First-principles data

crystal & space group & system & functional & remark & result & observed \\
\hline
C2Si3Ge5 & R3m & - & HSE06 & - & volume 17.5 Å³ per atom & - \\
GaAlP$_{2}$ & Pmm2, no. 25 & - & r2SCAN+D3(BJ)-ATM & - & lowest optical phonon at the zone centre (negative if imaginary) 83.12 cm⁻¹; mean electronic relative permittivity 8.260; long-wavelength refractive index (mean over directions) 2.874 & - \\
Na$_{2}$Sb$_{2}$STe$_{2}$Se & P1, no. 1 & - & r2SCAN & - & theoretical smallest direct gap 0.763 eV & - \\
anatase HfO$_{2}$ & - & +2% uniaxial strain along [001], other dimensions held & PBE0 & - & theoretical band gap 6.89 eV & unstrained HfO2 (phase not stated): band gap = 5.8 eV \\
Ba$_{4}$PI$_{4}$Br & C2/m, no. 12 & - & r2SCAN & - & lowest optical phonon at the zone centre (negative if imaginary) 18.50 cm⁻¹; mean electronic relative permittivity 3.775; long-wavelength refractive index (mean over directions) 1.943 & - \\
Y2InAlS6 & R3 & - & optB88-vdW & - & hole mass (harmonic mean over directions) 0.501 m_e & - \\
TaTiWMo & F-43m, no. 216 & - & LDA & - & density of states within about 0.2 eV of the Fermi level 1.101 states/eV per atom; mean Fermi velocity 5.414 10⁵ m/s & - \\
RbCdBiBr$_{3}$Cl$_{3}$ & P1, no. 1 & - & SOGGA & without LO-TO splitting & top optical phonon 228 cm⁻¹ & - \\
HfZrO$_{4}$ & I-4m2, no. 119 & at 10 GPa & DD-r2SCANH & - & theoretical smallest direct gap 7.045 eV & - \\
Cu4ZrS4 & I-42m & - & r2SCAN+SOC & - & energy of formation -0.72 eV per atom & - \\
Cs$_{4}$Cu$_{3}$Ag & Pmm2, no. 25 & - & PET-OMAD-S (machine-learned potential) & doubtful: it relaxed to a cell whose proportions differ from the given one's by over 8% & volume 37.1 Å³ per atom & - \\
Ti$_{3}$PtZn$_{2}$ & P4mm, no. 99 & - & HSE06 & - & density of states within about 0.2 eV of the Fermi level 0.368 states/eV per atom & - \\